PBE+D3(BJ) predicts that monoclinic BiSbSeTe2 [P21/m] (+1.6% biaxial strain in the (010) plane) has a lowest optical phonon at the zone centre (negative if imaginary) of 37.88 cm⁻¹.

MACE-MPA-0+D3(BJ) (machine-learned potential) gives YIn2AlN4 [I4/mmm] (at 8 GPa) a lowest optical phonon at the zone centre (negative if imaginary) of -308.1 cm⁻¹.